Al3InP2Sb2 in C2, no. 5 / HLE16 / theoretical bandgap 1.67 eV
Bi2CaMn2(010) in P21/m, no. 11, 6.1 Å thick film / PBEsol (remark: not the ground state) / theoretical bandgap 0.00 eV
Fe3Pt(10-10) in P63/mmc, no. 194, 11.2 Å thick film / HSE06 / theoretical bandgap 0.00 eV
Se3Sn2Te3Ti in P1, no. 1 / HSE06 / theoretical bandgap 0.00 eV
HgNa2Se4Sn in I-4, no. 82 / HSE06 / theoretical bandgap 1.99 eV
Pt3S5Te in Cm, no. 8 / vdW-DF-C09 / theoretical bandgap 0.00 eV
AsHgSbSr2 in Cmc21, no. 36 / HSE06 / theoretical bandgap 0.43 eV
H6NiSr(11-20) in R-3m, no. 166, 11.6 Å thick film / HSE06 / theoretical bandgap 2.87 eV
Cs3S2Se2Ta in Fmm2, no. 42 / DD-r²SCANH / theoretical bandgap 4.44 eV
Be2Hg8Se6Te3S in C2 / HSE06 / theoretical bandgap 0.24 eV
Al6Co5Ir(010) in Cmmm, no. 65, 12.1 Å thick film / HISS / theoretical bandgap 0.00 eV
GaLa3Si(100) in P21/m, no. 11, 13.7 Å thick film / HSE06 / theoretical bandgap 0.00 eV
Cu4GeLa2Sb3 in P-4m2, no. 115 / HSE06 / theoretical bandgap 0.00 eV
CsKSe4Tl2 in I422, no. 97 / r2SCAN / theoretical bandgap 1.40 eV
AgCu3Se8Y4 in P3m1, no. 156 / HSE06 / theoretical bandgap 2.23 eV
YNiSiN, (100) film, about 7 Å thick (on the ordered crystal's own axes), with Fe for the outermost Ni / HSE06 / theoretical bandgap 0.00 eV
AlO3V in P21/m, no. 11 / sX-LDA (remark: not the ground state) / theoretical bandgap 3.91 eV
AgBiF4 in I41md, no. 109 / HSE06 / theoretical bandgap 4.75 eV
Al4ScY5(110) in P4/mmm, no. 123, 5.0 Å thick film / PBEsol / theoretical bandgap 0.00 eV
K2PbSSe(010) in P21/m, no. 11, 10.8 Å thick film / LDA / theoretical bandgap 1.52 eV
V2Ru2Ga in Cmcm, (110) surface, 11.9 Å film / OFR2 / theoretical bandgap 0.00 eV
WMoCrC3 in P3m1, (11-20) surface, 4.3 Å film / HSEsol / theoretical bandgap 0.00 eV
AtH4N(110) in P-43m, no. 215, 6.2 Å thick film / HSE06 / theoretical bandgap 3.34 eV
Hf2Se(0001) in P63/mmc, no. 194, 12.2 Å thick film / HSE06 / theoretical bandgap 0.00 eV